Calculated properties

formula & symmetry & method & remark & E$_{mix}$ (ref. Hf$_3$ZrO$_8$ and ZrSn$_3$O$_8$, both I-42m) [meV per atom] \\
\hline
Hf2ZrSnO8 & I-42m & revPBE & doubtful: it includes the strain energy of another functional's geometry & -5.194 \\
HfZrSn$_2$O$_8$ & I-4 & revPBE & doubtful: it includes the strain energy of another functional's geometry & -12.00 \\